First-principles data

## Pd2In3 (P-3m1)
DFT (PBEsol) results
lowest zone-center optical phonon frequency (negative if imaginary): 91.15 1/cm